Simulation summary

wurtzite ZnO with 1 Be for Zn in 16 formula units, stress-free, space group Pm
functional: r2SCAN+rVV10
remark: not checked against measurements; the wurtzite cell's phonons weren't tested
average distance from Zn to its bonded neighbors: 1.967 Å
effective coordination number of Zn: 4
average distance from Be to its bonded neighbors: 1.695 Å
effective coordination number of Be: 4

wurtzite GaN with Zn on 8.33% of the cation sites and Si on 8.33% of the cation sites, (0001) film at +2% biaxial strain, one quasi-random Ga40Zn4Si4N48 cell
functional: r2SCAN+rVV10
mean bond length at Zn sites: 2.032 Å